Simulation summary

formula	symmetry	case	method	result
Cu	Fm-3m	(110) surface, 7.6 Å film	PBEsol	average nearest-neighbor distance ⟨d_NN⟩ 2.464 angstrom; film thickness measured between the outermost atomic centers 6.156 angstrom; separation of the closest pair of atoms 2.463 angstrom
Fe3Ge	Pm-3m	(111) slab, 4.2 Å thin film	PBE	average nearest-neighbor distance ⟨d_NN⟩ 2.471 angstrom; film thickness measured between the outermost atomic centers 2.587 angstrom; separation of the closest pair of atoms 2.430 angstrom
Ru3W	P6_3/mmc	(0001) slab, 8.6 Å thin film	PBEsol	average nearest-neighbor distance ⟨d_NN⟩ 2.554 angstrom; film thickness measured between the outermost atomic centers 6.388 angstrom; separation of the closest pair of atoms 2.535 angstrom
CuSn4	Ccce	(110) surface, 8.3 Å film	PBEsol	average nearest-neighbor distance ⟨d_NN⟩ 2.654 angstrom; film thickness measured between the outermost atomic centers 7.113 angstrom; separation of the closest pair of atoms 2.629 angstrom
dhcp cobalt metal	-	(0001) slab, 4.0 Å thin film	PBEsol	average nearest-neighbor distance ⟨d_NN⟩ 2.371 angstrom; film thickness measured between the outermost atomic centers 1.897 angstrom; separation of the closest pair of atoms 2.371 angstrom
PdRb2Te2	Immm	(100) slab, 8.0 Å thin film	LDA	average nearest-neighbor distance ⟨d_NN⟩ 2.873 angstrom; film thickness measured between the outermost atomic centers 6.685 angstrom; separation of the closest pair of atoms 2.469 angstrom
Ga2InP2Sb	P3m1	(11-20) slab, 8.1 Å thin film	PBEsol	average nearest-neighbor distance ⟨d_NN⟩ 2.442 angstrom; film thickness measured between the outermost atomic centers 7.682 angstrom; separation of the closest pair of atoms 2.328 angstrom
hcp platinum	P6_3/mmc	(10-10) slab, 4.8 Å thin film	PBE	average nearest-neighbor distance ⟨d_NN⟩ 2.755 angstrom; film thickness measured between the outermost atomic centers 2.393 angstrom; separation of the closest pair of atoms 2.755 angstrom
CdCl4Mg	C2/m	atomically thin sheet, 3 ML	PBE+D3(BJ)	average nearest-neighbor distance ⟨d_NN⟩ 2.540 angstrom; height difference Δz between the highest and lowest atoms 14.62 angstrom; mean interlayer distance 5.872 angstrom
vanadium(IV) oxide(R)	-	(001) slab, 7.1 Å thin film	PBE	average nearest-neighbor distance ⟨d_NN⟩ 1.836 angstrom; film thickness measured between the outermost atomic centers 5.667 angstrom; separation of the closest pair of atoms 1.772 angstrom
BiGaNi2	Pmn2_1	(100) slab, 6.1 Å thin film	PBE	average nearest-neighbor distance ⟨d_NN⟩ 2.469 angstrom; film thickness measured between the outermost atomic centers 4.632 angstrom; separation of the closest pair of atoms 2.352 angstrom
AsP2Sb	P1	atomically thin sheet, 4 ML	PBE+D3(BJ)	average nearest-neighbor distance ⟨d_NN⟩ 2.427 angstrom; height difference Δz between the highest and lowest atoms 19.15 angstrom; mean interlayer distance 5.481 angstrom
manganese(II) selenide	Fm-3m	(001) slab, 5.1 Å thin film	LDA	average nearest-neighbor distance ⟨d_NN⟩ 2.487 angstrom; film thickness measured between the outermost atomic centers 3.014 angstrom; separation of the closest pair of atoms 2.487 angstrom
InGa2P3	Cmc21	(110) surface, 11.7 Å film	PBE	average nearest-neighbor distance ⟨d_NN⟩ 2.381 angstrom; film thickness measured between the outermost atomic centers 11.17 angstrom; separation of the closest pair of atoms 2.285 angstrom
elemental silver	-	(11-20)-oriented film, thickness ~7 Å, In replacing the outermost Ag atoms	PBE	average nearest-neighbor distance ⟨d_NN⟩ 2.935 angstrom; height difference Δz between the highest and lowest atoms 6.314 angstrom; distance from a substituted site to the nearest host atom in the film 2.952 angstrom
Li2NbO6Sb	Amm2	(010) slab, 13.3 Å thin film	PBEsol	average nearest-neighbor distance ⟨d_NN⟩ 1.891 angstrom; film thickness measured between the outermost atomic centers 12.69 angstrom; separation of the closest pair of atoms 1.771 angstrom